First-principles data

formula, space group, method, remark, highest-frequency Γ mode without LO–TO splitting [cm⁻¹]
C₁₀H₁₂O₈, "P1̄, triclinic", r2SCAN+D3(BJ), without LO-TO splitting, 3212
plutonium monosilicide (PuSi), "Fm3̄m, cubic", DFT-HSE06, not the ground state; without LO-TO splitting, 247
CoNi₂Si₄, "R3̄m, rhombohedral", MACE-MPA-0 (machine-learned potential), without LO-TO splitting, 346
Ag₂MgSnS₄, "Ama2, orthorhombic", SevenNet-l3i5 (machine-learned potential), without LO-TO splitting, 336